{"compound": "bare, unpassivated (101) surface of the anatase polymorph of TiO2", "system": "O atom (in MoO2; bonded to Mo, and to Ti of the surface) of the adsorbed product of the step MoO2Cl* → MoO2* + Cl* (earlier: MoO2Cl2 dissociates at its bond to Cl), surface coverage 0.86 nm⁻²", "method": "r2SCAN on r2SCAN+rVV10 geometries", "remark": "the product may have lower forms", "ground-state Bader charge of O [e]": -1.01, "QTAIM charge of O in the presence of the core hole, including the hole's charge [e]": -0.66, "core-hole-induced increase in the adsorbate's Bader electron count (overestimates CT)": 0.46}
{"compound": "α-cristobalite SiO2(101) with 4.9 single silanols per nm²", "system": "surface O atom (bonded to Si, and to Zr of the adsorbate; 0.1 Å below the adsorbate-free surface's top heavy atom) beside reacted Zr(NEtMe)4 (turned into C12H34N4Zr (with H2 from the slab, on O)), coverage 0.61 per nm²", "method": "r2SCAN on r2SCAN+rVV10 geometries", "remark": "other products may be lower", "ground-state Bader charge of O [e]": -1.49, "QTAIM charge of O in the presence of the core hole, including the hole's charge [e]": -0.85}
{"compound": "bare (-111) surface of monoclinic ZrO2", "system": "surface O atom (bonded to 2 Zr, and to C of the adsorbate; 0.1 Å above the adsorbate-free surface's top heavy atom) beside intact adsorbed Mo(CO)6, surface coverage 0.75 nm⁻²", "method": "r2SCAN on r2SCAN+rVV10 geometries", "ground-state Bader charge of O [e]": -1.31, "QTAIM charge of O in the presence of the core hole, including the hole's charge [e]": -0.79}
{"compound": "bixbyite diindium trioxide", "system": "hafnium incorporated on the indium sublattice neighboring the indium vacancy, defect charge -2, sites: In (6 × O at 2.18 Å) and In (6 × O at 2.13–2.23 Å)", "method": "r²SCAN", "QTAIM charge of a single O atom 1.5 Å away from the defect centre [e]": -1.27, "QTAIM charge of a single O atom 1.6 Å away from the defect centre [e]": -1.28, "Bader charge of one O atom 2.8 Å from the defect center (lower value of the 2 types at that distance) [e]": -1.32, "O QTAIM charge (single atom, 2.8 Å from the defect centre, higher-valued of 2 site types there) [e]": -1.25, "QTAIM charge of a single O atom 2.9 Å away from the defect centre [e]": -1.32, "q_Bader(In) averaged over 2 atoms 2.9 Å from the defect center [e]": 1.94}
{"compound": "clean (0001)-oriented α-Al2O3 surface", "system": "O atom (bonded to O and Al of the surface) of adsorbed atomic O, surface coverage 0.73 nm⁻²", "method": "r2SCAN on r2SCAN+rVV10 geometries", "ground-state Bader charge of O [e]": -0.68}
{"compound": "hafnium zirconate (HfZrO4)", "space_group": "Pc, no. 7", "system": "aluminum incorporated on the zirconium sublattice neighboring carbon incorporated on the oxygen sublattice, polar orthorhombic phase, Hf and Zr in alternate (001) planes, charge +3, on the O site with 2 Zr at 2.04 to 2.16 Å and 1 Hf at 2.13 Å, atom: O with 1 C at 1.29 Å, 1 Zr at 2.17 Å and 1 Hf at 2.46 Å, 1.3 Å from the defect", "method": "r²SCAN", "ground-state Bader charge of O [e]": -1.28, "change in O Bader charge relative to the perfect crystal [e]": 0.04}
{"compound": "aluminium nitride (AlN)", "space_group": "P6_3mc, no. 186", "system": "O_N at the inversion domain boundary with the IDB* structure on the (10-10) plane, charge state +1", "method": "r²SCAN", "Bader charge of O at the site nearest the fault plane [e]": -1.79, "dNN(O), site closest to fault plane [Å]": 1.925, "Q_Bader(O), far from the fault [e]": -1.80, "O nearest-neighbour distance far from the fault plane [Å]": 1.954}
{"compound": "monoclinic gallium sesquioxide", "system": "carbon in an interstitial position, charge state +2", "method": "r²SCAN", "q_Bader(O) averaged over 2 atoms 1.3 Å from the defect center [e]": -1.29, "QTAIM charge of a single Ga atom 2.0 Å away from the defect centre [e]": 1.80, "q_Bader(O) averaged over 2 atoms 2.6 Å from the defect center [e]": -1.29, "Bader charge of one Ga atom 2.8 Å from the defect center (lower value of the 2 types at that distance) [e]": 1.90, "average Bader charge of 2 Ga atoms 2.8 Å from the defect center (higher-valued of 2 types at that distance) [e]": 1.99, "QTAIM charge of a single O atom 2.8 Å away from the defect centre [e]": -1.30}
{"compound": "Mo(110)/amorphous Al2O3/Mo(110) with an excess of 6.2 O atoms nm⁻²", "system": "O atom (bonded to 3 Al at 1.95 to 2.02 Å and 2 Mo at 2.41 to 2.50 Å; 2.7 Å from the defect's centre; 2.2 Å into the amorphous Al2O3 from the electrode's outer plane) at an O vacancy (1.2 Å outside the electrode's outer plane) in a stack", "method": "r²SCAN", "remark": "one small model of the interface; the stack has a lower, rebuilt form", "ground-state Bader charge of O [e]": -1.58, "screening charge (electrons gained) on the core-hole atom in bands within roughly 1 eV of EF": -0.02}
{"compound": "bare amorphous InGaZnO4", "system": "O atom (bonded to H and C, and to Ga of the surface; donating an H bond to O) of intact adsorbed hexafluoroacetylacetone (enol), coverage 0.86 per nm²", "method": "r2SCAN on r2SCAN+rVV10 geometries", "remark": "one small patch, and a learned potential made the glass; at best metastable, as a reacted form is lower; a bond of the surface opens", "ground-state Bader charge of O [e]": -1.18, "QTAIM charge of O in the presence of the core hole, including the hole's charge [e]": -0.71, "core-hole-induced increase in the adsorbate's Bader electron count (overestimates CT)": 0.29}
{"compound": "(2×2)-O_fcc/Ir(111) at θ_O = 0.25", "system": "surface O atom (bonded to Ir, and to C of the adsorbate; 0.8 Å above the adsorbate-free surface's top heavy atom) beside intact adsorbed aniline, surface coverage 0.98 nm⁻²", "method": "r2SCAN on r2SCAN+rVV10 geometries", "remark": "a bond of the surface opens", "ground-state Bader charge of O [e]": -1.01, "QTAIM charge of O in the presence of the core hole, including the hole's charge [e]": -0.68}
{"compound": "clean Mo(110)", "system": "O atom (bonded to C, and to Mo of the surface) of intact adsorbed W(CO)6, surface coverage 0.89 nm⁻²", "method": "r2SCAN on r2SCAN+rVV10 geometries", "remark": "partly dissociated, with a bond stretched by over 18%", "ground-state Bader charge of O [e]": -1.18, "QTAIM charge of O in the presence of the core hole, including the hole's charge [e]": -0.78, "core-hole-induced increase in the adsorbate's Bader electron count (overestimates CT)": 0.86}
{"compound": "monoclinic HfO2", "space_group": "P21/c", "system": "N on O's site next to a vacancy of O, charge +3, on the O site with 3 Hf at 2.04 to 2.14 Å", "method": "r²SCAN", "QTAIM charge of a single O atom 3.5 Å away from the defect centre [e]": -1.30, "q_Bader(O) averaged over 2 atoms 3.7 Å from the defect center [e]": -1.32, "QTAIM charge of a single O atom 3.9 Å away from the defect centre [e]": -1.29, "QTAIM charge of a single O atom 4.4 Å away from the defect centre [e]": -1.33, "QTAIM charge of a single O atom 4.5 Å away from the defect centre [e]": -1.35, "QTAIM charge of a single O atom 4.9 Å away from the defect centre [e]": -1.32}
{"compound": "monoclinic HfO2(001) between TiN(111) electrodes", "system": "O atom (bonded to 3 Hf at 2.00 to 2.14 Å; 3.1 Å into the monoclinic HfO2(001) from the electrode's outer plane) in a stack", "method": "r²SCAN", "remark": "one small model of the interface", "ground-state Bader charge of O [e]": -1.35, "screening charge (electrons gained) on the core-hole atom in bands within roughly 1 eV of EF": -0.01}
{"compound": "clean RuAl(110) surface", "system": "O atom (in C2CoNO3; bonded to C, and to Ru of the surface) of reacted Co(CO)3(NO) (split into C2CoNO3 (on Al and Ru) and CO (on Ru)), surface coverage 1.00 nm⁻²", "method": "r2SCAN on r2SCAN+rVV10 geometries", "remark": "other products may be lower", "ground-state Bader charge of O [e]": -1.13, "QTAIM charge of O in the presence of the core hole, including the hole's charge [e]": -0.76, "core-hole-induced increase in the adsorbate's Bader electron count (overestimates CT)": 0.91}
{"compound": "clean InP(110) surface", "system": "O atom (bonded to C, and to In of the surface; accepting an H bond from O) of intact adsorbed acetylacetone (enol), surface coverage 0.68 nm⁻²", "method": "r2SCAN on r2SCAN+rVV10 geometries", "remark": "less sure, as electrons probably drifted into a level that the hole pulls down", "QTAIM charge of O in the presence of the core hole, including the hole's charge [e]": -0.76, "core-hole-induced increase in the adsorbate's Bader electron count (overestimates CT)": 0.26}
{"compound": "wurtzite zinc monoxide", "space_group": "P6_3mc, no. 186", "system": "arsenic incorporated on the zinc sublattice, charge +1, atom: O with 1 As at 1.84 Å and 3 Zn at 2.07 to 2.13 Å, 1.8 Å from the defect", "method": "r²SCAN", "ground-state Bader charge of O [e]": -1.23, "change in O Bader charge relative to the perfect crystal [e]": 0.04}
{"compound": "m-ZrO2(010) with TiN(001) top and bottom electrodes and 5.5 additional O atoms per nm²", "system": "O atom (bonded to 1 H at 0.97 Å, 1 Ti at 2.06 Å and 1 Zr at 2.12 Å; bonded to the added H; 1.9 Å into the monoclinic ZrO2(010) from the electrode's outer plane) at interstitial H (2.0 Å into the monoclinic ZrO2(010) from the electrode's outer plane) in a stack", "method": "r²SCAN", "remark": "one small model of the interface", "ground-state Bader charge of O [e]": -1.29, "screening charge (electrons gained) on the core-hole atom in bands within roughly 1 eV of EF": 0.00}
{"compound": "additional O atom in a-W4N", "system": "in one cell, at the highest saddle of the easiest endless path, with nearby atoms W 1.93, W 1.95, W 2.16, W 2.19 Å away", "method": "r²SCAN", "remark": "a learned potential made the glass", "net Bader charge of the oxygen atom [e]": -1.26, "O partial volume (approx.) [Å3]": 7.8, "largest single-atom displacement in the host matrix (species: W) [Å]": 0.34}
{"compound": "additional O atom in a-W2N", "system": "most stable site in one supercell, with W atoms at 2.00, 2.06, 2.10 and 2.11 Å", "method": "r²SCAN", "remark": "a learned potential made the glass", "net Bader charge of the oxygen atom [e]": -1.24, "O partial volume (approx.) [Å3]": 4.1, "largest single-atom displacement in the host matrix (species: W) [Å]": 0.32}
{"compound": "m-phase HfO2(001) contacted on both sides by Ti3AlC(001)", "system": "O atom (bonded to 1 Ti at 1.90 Å and 2 Hf at 2.02 to 2.04 Å; 1.8 Å into the monoclinic HfO2(001) from the electrode's outer plane) in a stack", "method": "r²SCAN", "remark": "one small model of the interface; the stack's own moments are left out", "ground-state Bader charge of O [e]": -1.37, "screening charge (electrons gained) on the core-hole atom in bands within roughly 1 eV of EF": -0.01}
{"compound": "quartz-type germanium(IV) oxide", "system": "sulfur incorporated on the oxygen sublattice, charge 0, atom: O with 2 Ge at 1.75 Å, 3.0 Å from the defect", "method": "r²SCAN", "ground-state Bader charge of O [e]": -1.27, "change in O Bader charge relative to the perfect crystal [e]": -0.01}
{"compound": "cobalt monosilicide (CoSi)", "space_group": "P2_13, no. 198", "system": "O bound to the Si vacancy, oxygen with 1 Si and 3 Co in its coordination shell", "method": "r²SCAN", "O Bader charge [e]": -1.30, "volume of the O atom's Bader basin [Å3]": 9.3}
{"compound": "Mo(110)/amorphous SiO2/Mo(110) with an excess of 1.8 O atoms nm⁻²", "system": "O atom (bonded to 1 Si at 1.64 Å and 2 Mo at 2.15 to 2.16 Å; 1.6 Å into the amorphous SiO2 from the electrode's outer plane) in a stack", "method": "r²SCAN", "remark": "one small model of the interface; the stack has a lower, rebuilt form", "ground-state Bader charge of O [e]": -1.47, "screening charge (electrons gained) on the core-hole atom in bands within roughly 1 eV of EF": -0.03}